First-principles data

| formula | symmetry | case | functional | mean nearest-neighbour (NN) spacing [Å] | shortest O–neighbor distance in the first coordination shell [Å] | longest O–neighbour distance in the first coordination sphere [Å] |
|---|---|---|---|---|---|---|
| magnesium gallium oxide (MgGa2O4) | Pnma | +2.25% shear deformation between [100] and [010] | r2SCAN | 1.973 | 1.908 | 2.343 |